Computed values

crystal	space group	theory	result
CoMn3(PO4)4	Pm	HSE06	sizes of the largest moments within atomic spheres (Mn) 3.29 μB; sizes of the largest moments within atomic spheres (Co) 3.07 μB; sizes of the largest moments within atomic spheres (O) 0.14 μB
Cs2TlCu2Cl6 (cesium thallium copper chloride)	C2/m	HSE06	sizes of the largest moments within atomic spheres (Cu) 0.34 μB
RbUWO6 (rubidium uranium tungsten oxide)	Imma	HSE06	sizes of the largest moments within atomic spheres (U) 0.88 μB
AgMnScCl6 (silver manganese scandium chloride)	P-31c	HSE06	sizes of the largest moments within atomic spheres (Mn) 4.50 μB